When CaBi2S4 (R-3m) is calculated with PBEsol+D3(BJ), the electron effective mass is 0.27 m0. When RbKCdO₂ (I4mm) is calculated with r2SCAN-L, the electron effective mass is 0.69 m0. When SrTl₂O₂ (R3̄m) is calculated with vdW-DF-cx, the electron effective mass is 0.23 m0. We ran GAM on Zr₂N₂O (I4/mmm) (remark: doubtful) and found that its electron effective mass is 0.37 m0. When Al5P3As2 (Cm) is calculated with PBEsol+D3(BJ) (remark: doubtful), the electron effective mass is 0.32 m0. We ran r2SCAN meta-GGA on Mg10SeSTe8 (C222) and found that its electron effective mass is 0.26 m0. We ran r2SCAN+rVV10 on Al₃PAs₂ (C2) and found that its electron effective mass is 0.30 m0. When Cs₃ClBr₂ (P3̄m1) is calculated with DFT (PBEsol), the electron effective mass is 0.38 m0. When Cs2AsF5 (I4mm) is calculated with DFT (PBEsol), the electron effective mass is 1.88 m0. When Li₂RaGeTeSe₃ (Cm) is calculated with MS0, the electron effective mass is 0.42 m0. When TlSbTeO6 (P312) is calculated with DFT (PBEsol), the electron effective mass is 0.36 m0. When Cs₂SiH₂F₄ (C2/m) is calculated with DFT (PBEsol), the electron effective mass is 0.80 m0. When Mg₃HfTiMnN₆ (C2) is calculated with HSE12 (remark: doubtful), the electron effective mass is 0.44 m0. When MgSnGeO3 (Cm) is calculated with SCAN, the electron effective mass is 0.57 m0. When a sheet of LaH2I (R-3m) (2 layers) is calculated with DFT-LDA, the electron effective mass is 1.45 m0. When MgCd₃SSe₃ (Cm) is calculated with PBEsol+D3(BJ), the electron effective mass is 0.10 m0.